Calculated properties

A neutral Sr antisite on the Ag site (site 3 of 3) in Ag₆As₂Sr in P4/mmm (36-atom supercell, referenced to the pure elements) was studied in DFT-PBEsol, where its formation energy E_f equals -0.34 eV.
Within DFT-HSE06, Hf₄Sb₂VZr₂ in Amm2 is found to have a N(E) within ~0.4 eV of EF of 0.523 states/eV per atom and a highest zone-center phonon frequency of the computed cell of 298.9 1/cm.
A neutral Sb vacancy in LaO₂SbY in I4mm (periodic cell with 25 atoms) was studied in DFT-PBEsol (remark: doubtful: the cell's symmetry or starting geometry may have kept it from a lower structure), where its N(E) within ~0.4 eV of EF equals 0.212 states/eV per atom.
V4Cr3Mo2 in Cm was studied in DFT-PBEsol, where its calculated energy gap equals 0.00 eV.
Within HSE12+SOC, a (110)-oriented GaHf₂Zn₂ surface in Cmmm (slab thickness = 12.0 Å) is found to have a N(E) within ~0.2 eV of EF of 0.538 states/eV per atom.
A neutral Pt antisite on the Se site (site 5 of 6) in HfPtSe₆Zr in P3m1 (36-atom supercell, referenced to the pure elements) was studied in optB88-vdW (remark: doubtful: it includes the strain energy of another functional's geometry), where its formation energy E_f equals 1.60 eV.
Within DFT-HSE06, a (11-20)-oriented AgCo₂Ru surface in P3m1 (slab thickness = 7.9 Å) is found to have a WF of 4.12 eV.
Within HISS, Ga8P7As in R3 is found to have a calculated width of the largest electronic gap close to EF of 0.964 eV and a calculated energy of the lowest unoccupied state relative to the highest occupied state of 0.964 eV.
A substitutional La impurity in bcc indium (sublattice concentration 1/32) was studied in DFT-r2SCAN (remark: doubtful), where its energy of substitution equals -2.19 eV.
A Nb atom occupying a Hf lattice site (6-fold site) in Ca₄Hf₄O₁₁ in Pm (sublattice concentration 1/8) was studied in DD-RSH-CAM, where its calculated width of the largest electronic gap close to EF equals 3.683 eV, its calculated energy of the lowest unoccupied state relative to the highest occupied state equals 1.506 eV, its total spin moment per cell equals 1 μB and its maximum spin magnetic moment on a single atom equals 0.558 μB.
In6CP2 in P-1 was studied in DFT-HSE06, where its calculated energy gap equals 0.00 eV.
Within LAK, an ultrathin sheet of lead(II) oxide (PbO) in Pnma (1 ML) is found to have an effective mass of electrons of 0.35 m_0.